First-principles data

VS [Cmcm, #63] | DFT-r2SCAN | compression modulus 98 GPa
Zr2O2SeS [P4/nmm, #129] | r2SCAN+rVV10 | compression modulus 165 GPa
La2NiBi [Pnma, #62] | DFT-PBEsol | compression modulus 55 GPa
ZnMnTeO6 [P321, #150] | r2SCAN+U | compression modulus 180 GPa